{"compound": "Sn-doped t-ZrO₂ (P42/nmc, 6.25% Sn on cation sites)", "system": "clamped to the polar phase's (111) plane at -2% biaxial strain, in its own lowest orientation, one quasi-random Zr30Sn2O64 cell", "method": "r²SCAN+rVV10", "remark": "not checked against measurements", "minimum pseudocubic lattice parameter [angstrom]": 5.071, "intermediate pseudocubic lattice constant [angstrom]": 5.079, "pseudocubic long-axis length [angstrom]": 5.227}
{"compound": "monoclinic (P21/c) Hf0.5Zr0.5O2 with Ba on 6.25% of the cation sites and W on 6.25% of the cation sites", "system": "stress-free, one quasi-random Hf14Zr14Ba2W2O64 cell", "method": "r²SCAN+rVV10", "remark": "not checked against measurements", "minimum pseudocubic lattice parameter [angstrom]": 5.160, "intermediate pseudocubic lattice constant [angstrom]": 5.201, "pseudocubic long-axis length [angstrom]": 5.428}
{"compound": "(Y, W)-codoped t-ZrO₂ (P42/nmc) with dopants on 6.25% and 3.12% of cation sites, respectively", "system": "stress-free, one quasi-random Zr29Y2WO64 cell", "method": "PBEsol", "remark": "not checked against measurements", "minimum pseudocubic lattice parameter [angstrom]": 5.088, "intermediate pseudocubic lattice constant [angstrom]": 5.088, "pseudocubic long-axis length [angstrom]": 5.179}
{"compound": "antipolar orthorhombic (Pbca) Hf0.5Zr0.5O2 with Eu on 12.5% of the cation sites and compensating vacancies on 3.12% of the O sites", "system": "stress-free, one quasi-random Hf14Zr14Eu4O62 cell", "method": "PBEsol", "remark": "not checked against measurements", "minimum pseudocubic lattice parameter [angstrom]": 5.069, "intermediate pseudocubic lattice constant [angstrom]": 5.130, "pseudocubic long-axis length [angstrom]": 5.262}
{"compound": "antipolar orthorhombic Pbca Hf₀.₅Zr₀.₅O₂ with a lanthanum cation fraction of 12.5% and a compensating oxygen-vacancy concentration of 3.12% of O sites", "system": "clamped to the polar phase's (001) plane at +2% biaxial strain, in its own lowest orientation, one quasi-random Hf14Zr14La4O62 cell", "method": "LDA", "remark": "not checked against measurements", "minimum pseudocubic lattice parameter [angstrom]": 4.967, "intermediate pseudocubic lattice constant [angstrom]": 5.169, "pseudocubic long-axis length [angstrom]": 5.332}
{"compound": "tetragonal (P42/nmc) Hf0.25Zr0.75O2 with Ca on 6.25% of the cation sites and compensating vacancies on 3.12% of the O sites", "system": "stress-free, one quasi-random Zr23Hf7Ca2O62 cell", "method": "LDA", "remark": "not checked against measurements; the tetragonal cell is distorted, and is tetragonal only on average", "minimum pseudocubic lattice parameter [angstrom]": 5.058, "intermediate pseudocubic lattice constant [angstrom]": 5.062, "pseudocubic long-axis length [angstrom]": 5.097}
{"compound": "HfO₂ + 6.25 at.% La + 6.25 at.% Nb (cation basis), orthorhombic Pbca, antipolar", "system": "clamped to the polar phase's (001) plane at +2% biaxial strain, in its own lowest orientation, one quasi-random Hf28La2Nb2O64 cell", "method": "LDA", "remark": "not checked against measurements", "minimum pseudocubic lattice parameter [angstrom]": 4.905, "intermediate pseudocubic lattice constant [angstrom]": 5.118, "pseudocubic long-axis length [angstrom]": 5.307}
{"compound": "polar orthorhombic (Pca21) HfO2 with Be on 3.12% of the cation sites and compensating vacancies on 1.56% of the O sites", "system": "clamped to the polar phase's (111) plane at -2% biaxial strain, in its own lowest orientation, one quasi-random Hf31BeO63 cell", "method": "LDA", "remark": "not checked against measurements", "minimum pseudocubic lattice parameter [angstrom]": 4.946, "intermediate pseudocubic lattice constant [angstrom]": 4.952, "pseudocubic long-axis length [angstrom]": 5.142}
{"compound": "Hf₀.₅Zr₀.₅O₂ (polar orthorhombic Pca2₁) doped with Gd on 6.25% of the cation sublattice and charge-balanced by vacancies on 1.56% of O sites", "system": "clamped to the polar phase's (001) plane at +2% biaxial strain, in its own lowest orientation, one quasi-random Hf15Zr15Gd2O63 cell", "method": "LDA", "remark": "not checked against measurements", "minimum pseudocubic lattice parameter [angstrom]": 4.950, "intermediate pseudocubic lattice constant [angstrom]": 5.115, "pseudocubic long-axis length [angstrom]": 5.317}
{"compound": "antipolar Pbca phase of HfO₂ with 12.5% cation-site Gd and 6.25% anion-site F substitution", "system": "stress-free, one quasi-random Hf28Gd4O60F4 cell", "method": "r²SCAN+rVV10", "remark": "not checked against measurements", "minimum pseudocubic lattice parameter [angstrom]": 5.057, "intermediate pseudocubic lattice constant [angstrom]": 5.116, "pseudocubic long-axis length [angstrom]": 5.258}
{"compound": "tetragonal (P42/nmc) HfO2 with Y on 6.25% of the cation sites and V on 6.25% of the cation sites", "system": "stress-free, one quasi-random Hf28Y2V2O64 cell", "method": "r²SCAN+rVV10", "remark": "not checked against measurements; the tetragonal cell is distorted, and is tetragonal only on average", "minimum pseudocubic lattice parameter [angstrom]": 5.059, "intermediate pseudocubic lattice constant [angstrom]": 5.077, "pseudocubic long-axis length [angstrom]": 5.197}
{"compound": "ZrO₂, orthorhombic Pbca, antipolar, V_O site fraction 3.12%, uncompensated", "system": "clamped to the polar phase's (111) plane at -2% biaxial strain, in its own lowest orientation, Zr32O62 cell", "method": "PBEsol", "remark": "not checked against measurements", "minimum pseudocubic lattice parameter [angstrom]": 4.994, "intermediate pseudocubic lattice constant [angstrom]": 5.014, "pseudocubic long-axis length [angstrom]": 5.209}
{"compound": "HfO₂ (polar orthorhombic Pca2₁) doped with Sc on 6.25% of the cation sublattice and charge-balanced by vacancies on 1.56% of O sites", "system": "clamped to the polar phase's (001) plane at +2% biaxial strain, in its own lowest orientation, one quasi-random Hf30Sc2O63 cell", "method": "PBEsol", "remark": "not checked against measurements", "minimum pseudocubic lattice parameter [angstrom]": 4.960, "intermediate pseudocubic lattice constant [angstrom]": 5.118, "pseudocubic long-axis length [angstrom]": 5.326}
{"compound": "t-phase Hf₀.₂₅Zr₀.₇₅O₂ (P42/nmc) with 6.25% Sr (cation-site basis) and 3.12% compensating O vacancies (O-site basis)", "system": "stress-free, one quasi-random Zr23Hf7Sr2O62 cell", "method": "LDA", "remark": "not checked against measurements; the tetragonal cell is distorted, and is tetragonal only on average; nearer to cubic than to tetragonal", "minimum pseudocubic lattice parameter [angstrom]": 5.074, "intermediate pseudocubic lattice constant [angstrom]": 5.080, "pseudocubic long-axis length [angstrom]": 5.093}
{"compound": "ZrO₂ (polar orthorhombic Pca2₁) doped with Ca on 6.25% of the cation sublattice and charge-balanced by vacancies on 3.12% of O sites", "system": "clamped to the polar phase's (111) plane at 0% biaxial strain, in its own lowest orientation, one quasi-random Zr30Ca2O62 cell", "method": "PBEsol", "remark": "not checked against measurements; the best-oriented polar phase is strongly distorted", "minimum pseudocubic lattice parameter [angstrom]": 5.085, "intermediate pseudocubic lattice constant [angstrom]": 5.135, "pseudocubic long-axis length [angstrom]": 5.202}
{"compound": "antipolar orthorhombic (Pbca) Hf0.25Zr0.75O2 with Ca on 3.12% of the cation sites and compensating vacancies on 1.56% of the O sites", "system": "stress-free, one quasi-random Zr24Hf7CaO63 cell", "method": "r2SCAN", "remark": "not checked against measurements", "minimum pseudocubic lattice parameter [angstrom]": 5.041, "intermediate pseudocubic lattice constant [angstrom]": 5.111, "pseudocubic long-axis length [angstrom]": 5.265}